DFT results

Crystal, Symmetry, Case, Theory, Remark, Result
Cu3ZnAl2, Imma, "-3.6% biaxial strain in the (001) plane, other dimensions held", r2SCAN meta-GGA, -, mean nearest-neighbor separation 2.450 angstrom; shortest Zn–neighbor distance in the first coordination shell 2.467 angstrom; distance from Zn to its farthest first-shell neighbor 2.532 angstrom
orthorhombic Ag₂Zn₅Al, Pbam, "+3% equibiaxial strain in (010), other strain components zero", r2SCAN meta-GGA, -, mean nearest-neighbor separation 2.718 angstrom; shortest Zn–neighbor distance in the first coordination shell 2.715 angstrom; distance from Zn to its farthest first-shell neighbor 2.925 angstrom
H4CrO2Cl2, C2/m, spins up-up-down, DFT (PBEsol), -, mean nearest-neighbor separation 1.349 angstrom
monoclinic Mg₆Zn₃HgS₂Te₈, Cm, "+2% equibiaxial strain in (100), other strain components zero", HSE06 hybrid DFT, -, mean nearest-neighbor separation 2.659 angstrom; shortest Mg–neighbor distance in the first coordination shell 2.408 angstrom; distance from Mg to its farthest first-shell neighbor 2.815 angstrom
tetragonal Cr₃Re₄, I4/mmm, sheared by +0.75% between the [100] and [001] axes, r2SCAN meta-GGA, -, mean nearest-neighbor separation 2.530 angstrom; shortest Re–neighbor distance in the first coordination shell 2.552 angstrom; distance from Re to its farthest first-shell neighbor 3.188 angstrom
hexagonal YNi₂Pb, P6₃/mmc, at the lattice parameters of YNi₂Ga, r2SCAN meta-GGA, -, mean nearest-neighbor separation 2.577 angstrom; avg. NN distance at the Pb site (6 neighbors) 2.521 angstrom
triclinic InSO₃H, P1̄, at the lattice parameters of InSeO₃H, r2SCAN meta-GGA, -, mean nearest-neighbor separation 1.649 angstrom; avg. NN distance at the S site (3 neighbors) 1.553 angstrom
tetragonal ScTa₂Ga₄, I4/mmm, "+1.5% equibiaxial strain in (001), other strain components zero", r2SCAN meta-GGA, -, mean nearest-neighbor separation 2.717 angstrom; shortest Ga–neighbor distance in the first coordination shell 2.668 angstrom; distance from Ga to its farthest first-shell neighbor 2.912 angstrom
cubic titanium(IV) sulfide, -, "+2% equibiaxial strain in (110), other strain components zero", r2SCAN meta-GGA, -, mean nearest-neighbor separation 2.440 angstrom; shortest Ti–neighbor distance in the first coordination shell 2.435 angstrom; distance from Ti to its farthest first-shell neighbor 2.448 angstrom
trigonal TiSn₂S₆, P3̄1m, at the lattice parameters of HfSn₂S₆, r2SCAN+rVV10, -, mean nearest-neighbor separation 2.506 angstrom; avg. NN distance at the Ti site (6 neighbors) 2.486 angstrom
monoclinic PdAuCu₃, C2/c, sheared by +1.5% between the [010] and [100] axes, r2SCAN meta-GGA, -, mean nearest-neighbor separation 2.591 angstrom; shortest Cu–neighbor distance in the first coordination shell 2.537 angstrom; distance from Cu to its farthest first-shell neighbor 2.819 angstrom
B-tantalum(V) oxide, -, "+2% equibiaxial strain in (100), other strain components zero", HSE06 hybrid DFT, -, mean nearest-neighbor separation 1.890 angstrom; shortest O–neighbor distance in the first coordination shell 1.828 angstrom; distance from O to its farthest first-shell neighbor 2.197 angstrom
cubic TiNi₂, Fd3̄m, at the lattice parameters of TiMo₂, DFT (PBEsol), -, mean nearest-neighbor separation 2.744 angstrom; avg. NN distance at the Ni site (6 neighbors) 2.595 angstrom
triclinic CuMnO₂, P1̄, "uniaxially strained by +1% along [100], zero transverse strain", r2SCAN meta-GGA, -, mean nearest-neighbor separation 1.858 angstrom; shortest Cu–neighbor distance in the first coordination shell 1.834 angstrom; distance from Cu to its farthest first-shell neighbor 1.834 angstrom
SrPbSnO4, Cmcm, on the lattice of SrCaSnO4, HSE06 hybrid DFT, -, mean nearest-neighbor separation 2.103 angstrom; average Pb-site bond length (first coordination sphere) 2.273 angstrom
WIrNi4, F-43m, "-1.5% biaxial strain in the (001) plane, other dimensions held", r2SCAN meta-GGA, -, mean nearest-neighbor separation 2.409 angstrom; shortest Ni–neighbor distance in the first coordination shell 2.277 angstrom; distance from Ni to its farthest first-shell neighbor 2.295 angstrom
tetragonal Nb₃Ga₂, P4/mbm, at the lattice parameters of Nb₃Sn₂, r2SCAN meta-GGA, -, mean nearest-neighbor separation 2.727 angstrom; avg. NN distance at the Ga site (9 neighbors) 2.837 angstrom
tetragonal ScRuC₂, P4/nmm, at the lattice parameters of ScFeC₂, DFT (PBEsol), -, mean nearest-neighbor separation 1.727 angstrom
monoclinic Zr₃W₃C₅, Cm, "+2% equibiaxial strain in (001), other strain components zero", r2SCAN meta-GGA, -, mean nearest-neighbor separation 2.125 angstrom; shortest C–neighbor distance in the first coordination shell 2.038 angstrom; distance from C to its farthest first-shell neighbor 2.405 angstrom
monoclinic Cr₅NiSe₈, P2/m, at the lattice parameters of Cr₅NiS₈, r2SCAN meta-GGA, doubtful, mean nearest-neighbor separation 2.423 angstrom; average Se-site bond length (first coordination sphere) 2.462 angstrom
tetragonal CuAl₂AsSe₂, I4̄m2, at the lattice parameters of CuAl₂PSe₂, r2SCAN meta-GGA, -, mean nearest-neighbor separation 2.392 angstrom; avg. NN distance at the As site (4 neighbors) 2.409 angstrom
monoclinic Lu₂C₂N₄O, C2/c, at the lattice parameters of La₂C₂N₄O, r2SCAN meta-GGA, -, mean nearest-neighbor separation 1.586 angstrom; avg. NN distance at the Lu site (8 neighbors) 2.578 angstrom
cubic Pt₇Pd, Fm3̄m, "+2.25% equibiaxial strain in (001), other strain components zero", r2SCAN meta-GGA, -, mean nearest-neighbor separation 2.816 angstrom; shortest Pt–neighbor distance in the first coordination shell 2.816 angstrom; distance from Pt to its farthest first-shell neighbor 2.847 angstrom
rhombohedral In₄Al₃NAs₆, R3m, "+4.5% equibiaxial strain in (0001), other strain components zero", r2SCAN meta-GGA, -, mean nearest-neighbor separation 2.488 angstrom; shortest As–neighbor distance in the first coordination shell 2.472 angstrom; distance from As to its farthest first-shell neighbor 2.699 angstrom
monoclinic Ti₃PtS₄Te₄, P2/m, at the lattice parameters of Hf₃PtS₄Te₄, r2SCAN+rVV10, -, mean nearest-neighbor separation 2.565 angstrom
orthorhombic ruthenium tetraphosphide, C222₁, at the lattice parameters of FeP₄, HSE06 hybrid DFT, -, mean nearest-neighbor separation 2.145 angstrom; avg. NN distance at the Ru site (6 neighbors) 2.277 angstrom
orthorhombic Tl₂Pd₃Se₄, Fmmm, at the lattice parameters of Tl₂Ni₃Se₄, DFT (PBEsol), -, mean nearest-neighbor separation 2.618 angstrom; avg. NN distance at the Pd site (4 neighbors) 2.455 angstrom
hexagonal Ni₃Au, P6₃/mmc, at the lattice parameters of Ni₃In, r2SCAN meta-GGA, -, mean nearest-neighbor separation 2.527 angstrom; avg. NN distance at the Au site (12 neighbors) 2.645 angstrom
BaFeS2O8, P-3m1, "+1.5% uniaxial strain along [0001], other dimensions held", HSE06 hybrid DFT, -, mean nearest-neighbor separation 1.644 angstrom; shortest Ba–neighbor distance in the first coordination shell 2.899 angstrom; distance from Ba to its farthest first-shell neighbor 3.050 angstrom
hexagonal NaLiB₂C₂, P6̄m2, "uniaxially strained by +3% along [0001], zero transverse strain", r2SCAN meta-GGA, -, mean nearest-neighbor separation 1.914 angstrom; shortest Li–neighbor distance in the first coordination shell 2.408 angstrom; distance from Li to its farthest first-shell neighbor 2.417 angstrom
orthorhombic Rb₄AuH₃, Fmmm, at the lattice parameters of Cs₄AuH₃, DFT (PBEsol), -, mean nearest-neighbor separation 3.176 angstrom; avg. NN distance at the Rb site (6 neighbors) 3.269 angstrom
orthorhombic hafnium pentatelluride, Cmcm, "uniaxially strained by -4.5% along [100], zero transverse strain", r2SCAN+D3(BJ), -, mean nearest-neighbor separation 2.866 angstrom; shortest Hf–neighbor distance in the first coordination shell 2.907 angstrom